compound  system  theory  remark  result
the gas-phase dissociative ionization e⁻ + SiCl2(OtBu) → SiCl(OtBu)⁺ + Cl + 2 e⁻  -  r2SCAN-D4//ωB97X-D3(BJ)  not checked against measurements  thermochemical threshold energy at 0 K 11.44 eV
seventh transition state in the aqueous cleavage of the Si-N bond of Si(NH2)2F-NHSiH3 (a cluster model of silicon nitride) by H2O2 (keeping its O-O bond)  3 further explicit waters, etchant at 1 mol/L, associative path; at this point: H transfer  B3LYP-D4/C-PCM  -  Si-N distance (bond to the leaving group) 1.967 Å; magnitude of the imaginary frequency 808 cm-1